Calculated properties

| formula | theory | remark | Rh-C distance (new bond in the first product) [Å] | Rh-C Mayer bond order (new bond in the first product) | Hirshfeld charge on the Rh in the first product [e] |
|---|---|---|---|---|---|
| ligand redistribution RhF₆(g) + Zn(C₂H₅)₂(g) → Rh(C₂H₅)F₅(g) + Zn(C₂H₅)F(g) | ωB97X-D3(BJ) | a species has a lower, rearranged form; a species is a high-lying quartet, not what would really form | 2.31 | 0.56 | 0.84 |